Computed values

An Au-for-W substitution (Au_W) in tungstenite (tungsten(IV) sulfide) [P63/mmc, #194] was studied in DD-RSH-CAM, where its displacement of Au from the lattice site in charge state +1 equals 0.55 Å.